## Ge2SbTe4 (C2/m), (110) surface, 3.9 Å film
PET-OMat-S (machine-learned potential) results
surface formation energy: 0.16 J m-2

## Mg2Zn3Al (R-3m)
GGA-PBEsol results
near-Fermi-level density of states (DOS, window half-width ≈ 0.4 eV): 0.330 states/eV per atom